First-principles data

PET-OMAD-S (machine-learned potential) predicts that tetragonal Al₃AsSb₂ (space group No. 119) has a C44 of 38.94 GPa, a Poisson's ratio (Voigt–Reuss–Hill average) of 0.267, an empirically predicted hardness H_V of 4.523 GPa, an isotropic aggregate V_P of 4.795 km/s, a transverse elastic wave velocity in the polycrystal of 2.702 km/s and a Debye temperature from elastic wave velocities of 298.5 K.

MACE-MPA-0 (machine-learned potential) predicts that Ti3VO8 (space group C2/m) has a minimum optical phonon frequency ω_min at the Γ point (imaginary modes negative) of -75.59 cm-1.

PBEsol predicts that hexagonal LuH₃O₃ (space group No. 173) (-1.5% biaxial strain in the (11-20) plane) has an effective mass of electrons of 0.48 m_0.

rev-vdW-DF2 gives paraelectric LiNbO₃ (+1.5% biaxial strain in the (0001) plane) a strain energy E_s of 4.209 meV per atom and an average in-plane normal stress (+ tensile, − compressive) of 4.042 GPa.

PBE+D3 gives GaAlN2 (space group P3m1) (-2% biaxial strain in the (0001) plane) a strain energy E_s of 12.80 meV per atom and an average in-plane normal stress (+ tensile, − compressive) of -9.467 GPa.

HSE03 gives tetragonal Ba₂HfRuO₆ (space group No. 123) (-0.8% biaxial strain in the (001) plane) (remark: not the ground state) a calculated energy band gap of 0.00 eV.

GW (G0W0@PBEsol) predicts that ScAl2N3 (space group P3m1) has a calculated min. direct gap of 4.295 eV.

PBEsol gives orthorhombic ordered LaAl₁.₅In₀.₅ (space group No. 25) (+2% biaxial strain in the (001) plane) an a-axis lattice constant of 3.900 angstrom, a unit-cell parameter b of 4.786 angstrom, a c of 8.068 angstrom, a crystal density of 5.223 g/cm^3, a mean nearest-neighbour distance of 2.877 angstrom and a shortest In–X distance (X in the first shell) of 2.743 angstrom.

GFN1-xTB (tight binding) gives cubic Ti₃NbC₄ (space group No. 215) (-1% uniaxial strain along [110]) a volume per atom of 12.0 Å^3/atom.

r2SCAN predicts that cubic RuBiO₃ (space group No. 221) has a volume per atom of 12.3 Å^3/atom.

Measurements on unstrained Ni2B (I4/mcm) find a band gap of 0 eV (metallic, no gap). PBE predicts that tetragonal Ni₂B (space group No. 140) (+1% biaxial strain in the (110) plane) has a calculated energy band gap of 0.00 eV.

r2SCAN predicts that trigonal Sr₂In₂AlPb (space group No. 156) (+2.4% uniaxial strain along [1-100]) has a density of states within about 0.2 eV of the Fermi energy of 0.494 states/eV per atom.

PBE predicts that SrAl2HfO6 (space group Imm2) (+1.6% biaxial strain in the (001) plane, other dimensions held) has a mean nearest-neighbour distance of 1.982 angstrom, a shortest Sr–X distance (X in the first shell) of 2.329 angstrom and a distance from Sr to its farthest first-shell neighbor of 2.536 angstrom.

PBEsol predicts that cubic Cu₂IrGa (space group No. 225) (at 10 GPa) has a volume per atom of 12.3 Å^3/atom.

PBE gives monoclinic Hf₃MoN₂ (space group No. 9) (on the lattice of Hf3ZrN2) a mean nearest-neighbour distance of 2.234 angstrom and an average nearest-neighbor distance at the 3-coordinate Mo site of 2.233 angstrom.

PBEsol predicts that FeO (space group Fm-3m) (+1% biaxial strain in the (001) plane) has a net magnetic moment μ of 2.00 μB per atom.